{"formula": "PtFe5Mn2", "sg": "Amm2", "xc": "PET-OMat-S (machine-learned potential)", "volume per atom [Å3/atom]": 12}